Computed values

We ran DFT (PBEsol) on random substitution of copper by aluminum in Cu2Al3 in P-3m1, No. 164 (6.0 per 100 lattice sites, or 15% of the Cu sites) (remark: a cell changed shape, which a film might not allow; it may no longer have this structure) and found that its shortest distance from Cu to the nearest Cu is 2.57 Å, its shortest distance from Cu to the nearest Al is 2.36 Å and its shortest distance from Al to the nearest Al is 2.51 Å.